ordered In0.5Al0.5P (space group P-4m2, No. 115), Te-for-P substitution (Te_P); HSE; minimum Te–Al interatomic distance in charge state +1 2.67 Å; Te off-site displacement, q = +1 0.03 Å